DFT results

- monoclinic Au₄CdMg₃Ba₃ [Cm]: r2SCAN meta-GGA mean Mg–neighbor distance (10 nearest neighbors) 3.213 Å, mean Cd–neighbor distance (10 nearest neighbors) 3.250 Å